Task: estimate the MACE-MPA-0 (machine-learned potential) result for EuSnN2 (P3m1) (+1.6% biaxial strain in the (0001) plane).
Answer: volume 18.0 Å³/atom

Q: What does rev-vdW-DF2 give for lead tetrafluorostannate (C222_1) (starting from the C2221 structure, form 1)?
A: The volume is 17.7 Å³/atom.